3-atom Rh cluster on TiN(111), with a full layer of O in the places of the next N, and H on one O in three, prior to any reaction with the substrate | PBEsol (remark: the same calculation in r2SCAN+rVV10 missed its lab check; rests on an intact structure that is metastable against reacting with the surface; its magnetic state differs between methods; an idealized termination) | energy of the heaped or upright form less the flat-lying form -0.12 eV